{"formula": "AuIrNiZn3Zr3", "sg": "P-6, No. 174", "xc": "r2SCAN meta-GGA", "optical absorption per unit volume of a small spherical particle in water between 400 and 700 nm [μm²/μm³]": 14, "optical absorption per unit volume of a small spherical particle in water between 700 and 1350 nm [μm²/μm³]": 5.4}
{"formula": "MgPt3Ga2 intermetallic", "sg": "P6/mmm, No. 191", "xc": "r2SCAN meta-GGA", "optical absorption per unit volume of a small spherical particle in water between 400 and 700 nm [μm²/μm³]": 18, "optical absorption per unit volume of a small spherical particle in water between 700 and 1350 nm [μm²/μm³]": 4.3}
{"formula": "copper gold gallium antimonide CuAu7Ga2Sb2", "sg": "I4/mmm, No. 139", "xc": "r2SCAN meta-GGA", "optical absorption per unit volume of a small spherical particle in water between 400 and 700 nm [μm²/μm³]": 16, "optical absorption per unit volume of a small spherical particle in water between 700 and 1350 nm [μm²/μm³]": 1.9}
{"formula": "Y2ZnIn", "sg": "Fm-3m", "xc": "r2SCAN meta-GGA", "optical absorption per unit volume of a small spherical particle in water between 400 and 700 nm [μm²/μm³]": 14, "optical absorption per unit volume of a small spherical particle in water between 700 and 1350 nm [μm²/μm³]": 4.0}
{"formula": "lanthanum silver aluminum germanide La2AgAl4Ge3", "sg": "P-4m2, No. 115", "xc": "r2SCAN meta-GGA", "optical absorption per unit volume of a small spherical particle in water between 400 and 700 nm [μm²/μm³]": 14, "optical absorption per unit volume of a small spherical particle in water between 700 and 1350 nm [μm²/μm³]": 4.1}
{"formula": "lanthanum aluminum antimonide La2AlSb4", "sg": "P-4m2, No. 115", "xc": "r2SCAN+rVV10", "optical absorption per unit volume of a small spherical particle in water between 400 and 700 nm [μm²/μm³]": 11, "optical absorption per unit volume of a small spherical particle in water between 700 and 1350 nm [μm²/μm³]": 7.9}
{"formula": "Nb4VMo intermetallic", "sg": "P-3m1, No. 164", "xc": "r2SCAN meta-GGA", "optical absorption per unit volume of a small spherical particle in water between 400 and 700 nm [μm²/μm³]": 12, "optical absorption per unit volume of a small spherical particle in water between 700 and 1350 nm [μm²/μm³]": 4.1}
{"formula": "Sc3Mg3Rh2 intermetallic", "sg": "P-62m, No. 189", "xc": "r2SCAN meta-GGA", "optical absorption per unit volume of a small spherical particle in water between 400 and 700 nm [μm²/μm³]": 21, "optical absorption per unit volume of a small spherical particle in water between 700 and 1350 nm [μm²/μm³]": 5.4}
{"formula": "Rh4Zn3Al", "sg": "P4/mmm", "xc": "r2SCAN meta-GGA", "optical absorption per unit volume of a small spherical particle in water between 400 and 700 nm [μm²/μm³]": 19, "optical absorption per unit volume of a small spherical particle in water between 700 and 1350 nm [μm²/μm³]": 7.7}
{"formula": "Zr4PtZn3 intermetallic", "sg": "Pmm2, No. 25", "xc": "r2SCAN meta-GGA", "optical absorption per unit volume of a small spherical particle in water between 400 and 700 nm [μm²/μm³]": 18, "optical absorption per unit volume of a small spherical particle in water between 700 and 1350 nm [μm²/μm³]": 6.1}
{"formula": "Sr3Pt3Zn", "sg": "Cmcm", "xc": "r2SCAN meta-GGA", "optical absorption per unit volume of a small spherical particle in water between 400 and 700 nm [μm²/μm³]": 24, "optical absorption per unit volume of a small spherical particle in water between 700 and 1350 nm [μm²/μm³]": 8.8}
{"formula": "Sr3Pd8In", "sg": "R3m", "xc": "r2SCAN meta-GGA", "optical absorption per unit volume of a small spherical particle in water between 400 and 700 nm [μm²/μm³]": 20, "optical absorption per unit volume of a small spherical particle in water between 700 and 1350 nm [μm²/μm³]": 4.1}
{"formula": "Mg2Zr2GaAl", "sg": "P-6m2", "xc": "r2SCAN meta-GGA", "optical absorption per unit volume of a small spherical particle in water between 400 and 700 nm [μm²/μm³]": 13, "optical absorption per unit volume of a small spherical particle in water between 700 and 1350 nm [μm²/μm³]": 4.9}
{"formula": "Cu5GeP", "sg": "P4/mmm", "xc": "r2SCAN meta-GGA", "optical absorption per unit volume of a small spherical particle in water between 400 and 700 nm [μm²/μm³]": 16, "optical absorption per unit volume of a small spherical particle in water between 700 and 1350 nm [μm²/μm³]": 8.8}
{"formula": "BaPt2CuZn4 intermetallic", "sg": "R-3m, No. 166", "xc": "r2SCAN meta-GGA", "optical absorption per unit volume of a small spherical particle in water between 400 and 700 nm [μm²/μm³]": 28, "optical absorption per unit volume of a small spherical particle in water between 700 and 1350 nm [μm²/μm³]": 3.2}
{"formula": "barium magnesium silicide BaMg6Si2", "sg": "P4/mmm, No. 123", "xc": "r2SCAN meta-GGA", "optical absorption per unit volume of a small spherical particle in water between 400 and 700 nm [μm²/μm³]": 13, "optical absorption per unit volume of a small spherical particle in water between 700 and 1350 nm [μm²/μm³]": 4.6}